LaIrAs (I41md): calculated and measured properties

Superconducting temperature
- calculated, isotropic Eliashberg theory in PBEsol: 4.5 K
- calculated, PBEsol+SOC: 4.4 K
- calculated, r²SCAN, by McMillan's formula: 4.1 K
- calculated, r²SCAN, by Allen and Dynes formula: 4.3 K
- calculated, DFT (r2SCAN): 3.9 K
- calculated, anisotropic Eliashberg theory in PBEsol: 4.6 K
- calculated, PBEsol+SOC, by McMillan's formula: 4.6 K
- calculated, PBEsol+SOC, by Allen and Dynes formula: 4.8 K
- experiment: 3.1 K

Band gap
- calculated, hybrid DFT (HSE06): 0.00 eV
- calculated, vdW-DF-C09: 0.00 eV
- calculated, SCAN: 0.00 eV
- calculated, revTPSS: 0.00 eV
- calculated, MS0: 0.00 eV
- calculated, BLYP: 0.00 eV
- calculated, DFT (PBEsol): 0.00 eV
- calculated, MN15-L: 0.00 eV
- calculated, optB88-vdW: 0.00 eV
- calculated, r²SCAN+rVV10: 0.00 eV
- calculated, DFT (r2SCAN): 0.00 eV
- calculated, LAK: 0.00 eV
- calculated, vdW-DF-cx: 0.00 eV
- calculated, v2-sregTM: 0.00 eV
- experiment: 0 eV (a metal, no gap)

Electron-phonon coupling
- calculated, PBEsol+SOC: 0.84
- calculated, DFT (r2SCAN): 0.79
- calculated, linear response in PBEsol: 0.88
- experiment: 0.58